Calculated properties

Formula & Space group & Functional & Remark & Mixing enthalpy with respect to P$\bar{3}$m1 NbS$_2$ and P$\bar{3}$m1 WS$_2$ [meV per atom] \\
\hline
NbWS$_4$ & P2/m & optB88-vdW & doubtful: it includes the strain energy of another functional's geometry & -0.378 \\